DFT results

Task: estimate the r²SCAN on HSE06 geometries result for B_{Mg}–Sc_{Mg} in B1 MgO (charge +1, spin 1/2, about Cs symmetry, nucleus: Mg with 6 O at 2.04 to 2.12 Å and 1 B at 2.53 Å, 2.53 Å from the atom with the most spin) (remark: the isotropic part lacks core polarization).
Answer: ²⁵Mg Fermi contact term a_iso -3.75 MHz and anisotropic ²⁵Mg hyperfine coupling constant b (A∥ = a + 2b) -0.14 MHz